Task: estimate the r2SCAN with hybrid band edges result for amorphous HfₓSi₁₋ₓO₂ (x = 0.6) on gallium nitride (remark: a learned potential made the glass; this method failed a lab check: barrier for electrons).
Answer: conduction band offset Ec(insulator) − Ec(semiconductor) 2.906 eV